Simulation summary

HSEsol run on AsP3 (R3m) finished: calculated band gap = 3.21 eV
HSE06 run on scheelite-type silver(I) periodate finished: calculated band gap = 1.50 eV [observed: band gap = 1.69 eV (direct)]
r²SCAN run on NaMn3O6 (P1) finished: calculated band gap = 1.18 eV
HSE06 run on TlZnVO4 (R3) finished: calculated band gap = 4.61 eV